compound  space group  method  result
Ce₆AmO₁₂  #148  r²SCAN+U  mean Bader basin volume V_Bader of Ce 17.0 Å³; mean Bader basin volume V_Bader of Am 18.0 Å³; mean Bader basin volume V_Bader of O 14.6 Å³
Y₃Rh₂Zn₉  #71  DFT (r2SCAN)  DOS at EF 0.56 per eV per atom
HoRu₂P₂  #139  DFT (r2SCAN)  DOS at EF 0.36 per eV per atom
theta-AlF₃  -  r²SCAN shifted to the HSE06 gap  direct absorption onset at α = 1 μm⁻¹ 10.79 eV; calculated energy difference ΔE (absorption onset minus band gap) 0.76 eV; direct absorption onset at α = 10 μm⁻¹ 11.28 eV; direct optical absorption coefficient α at λ = 589 nm 0.00 per μm; ideal solar cell efficiency for a 0.5 μm thick absorber with direct absorption only 0.0 %
Ti8C3N3S2  P-3m1  DFT (r2SCAN)  n(S 3p) per atom summed over filled states 4.6; normalized first moment of the occupied S 3p projected density of states about EF -5.45 eV
Y2PdGeSi  C2/m  DFT (r2SCAN)  E_form -1.02 eV/atom
RbLaSeS  R3m  r²SCAN+rVV10 shifted to the HSE06 gap  refractive index for 589 nm light polarised normal to the c axis 2.34; index of refraction for c-polarized light (589 nm) 2.20
LiCaCu₂Cl₆  #2  r²SCAN+U  principal EFG component Vzz at the Li site -0.085 ×10²¹ V/m²; quadrupole asymmetry parameter for lithium 0.44; absolute value of eQV_zz/h at the lithium nucleus 0.082 MHz; Li NQR frequency ν_NQR (highest line) 0.042 MHz; principal EFG component Vzz at the Ca site 0.91 ×10²¹ V/m²; quadrupole asymmetry parameter for calcium 0.34